Fe2IrO6 (P4_2/mnm) | r2SCAN+U | d ln M/d ln V: 0.15 | bulk modulus: 201 GPa
Nb2Mn3Sn (P63/mmc) | r2SCAN meta-GGA | d ln M/d ln V: 1.28 | bulk modulus: 120 GPa
FeRh2Pt5 (Fmmm) | r2SCAN meta-GGA | d ln M/d ln V: 1.97 | bulk modulus: 243 GPa
Co4GeAs3 (Pm) | r2SCAN meta-GGA | d ln M/d ln V: 2.95 | bulk modulus: 170 GPa
CrMn4Ga (C2/m) | r2SCAN meta-GGA | d ln M/d ln V: 0.69 | bulk modulus: 85.8 GPa
CrB-type MnB | r2SCAN meta-GGA | d ln M/d ln V: 1.29 | bulk modulus: 249 GPa
RbEuP4O12 (P2_1/c) | r2SCAN meta-GGA | d ln M/d ln V: 0.10 | bulk modulus: 55.7 GPa
TiMn2Ga4 (I4/mmm) | r2SCAN meta-GGA | d ln M/d ln V: 1.86 | bulk modulus: 87.2 GPa